Calculated properties

Na₆MgSe₃S [P6₃mc], gap: HSE06, wavelength: 589, thickness: 500 / r2SCAN+rVV10 with independent particles and HSE06's gap / independent-particle electronic dielectric constant 3.85
BaIn₂Se₄ [P4/nbm], gap: HSE06, wavelength: 589, thickness: 500 / r2SCAN with independent particles and HSE06's gap / independent-particle electronic dielectric constant 5.70
chalcopyrite lithium gallium selenide, gap: HSE06, wavelength: 589, thickness: 500 / r2SCAN with independent particles and HSE06's gap / independent-particle electronic dielectric constant 5.48
Na₃LuSnO₅ [C2/m], gap: HSE06, wavelength: 589, thickness: 500 / r2SCAN with independent particles and HSE06's gap / independent-particle electronic dielectric constant 3.21
MoTeSe [P6̄m2], gap: HSE06, wavelength: 589, thickness: 500 / r2SCAN+rVV10 with independent particles and HSE06's gap / independent-particle electronic dielectric constant 14.83
LiAlS2 [Pmc21], gap: HSE06, wavelength: 589, thickness: 500 / r2SCAN+rVV10 with independent particles and HSE06's gap / independent-particle electronic dielectric constant 4.16
K₂Mg₂BiSb [P4/nmm], gap: HSE06, wavelength: 589, thickness: 500 / r2SCAN with independent particles and HSE06's gap / independent-particle electronic dielectric constant 8.06
RbLaTe₄ [P4/nbm], gap: HSE06, wavelength: 589, thickness: 500 / r2SCAN+rVV10 with independent particles and HSE06's gap / independent-particle electronic dielectric constant 8.27
MoNICl₂ [P1̄], gap: HSE06, wavelength: 589, thickness: 500 / r2SCAN+D4 with independent particles and HSE06's gap / independent-particle electronic dielectric constant 6.88